DFT results

In2SeS [R3m], 2D sheet, N = 2 layers by PBE0@PBE (remark: doubtful) → electron affinity 3.97 eV
(110)-oriented rocksalt sodium iodide surface, 11.3 Å thick by PBE+D3(BJ) → electron affinity 2.34 eV [measured: NaI (Fm-3m): electron affinity = 1.5 eV]